At the PBEsol+D3(BJ) level, Ga substituting for N in AgBC4N4 [P-43m] (1 in 16) shows a net magnetic moment of the simulation cell (spin only) of 2 Bohr magnetons and a maximum site-projected spin moment of 0.773 Bohr magnetons.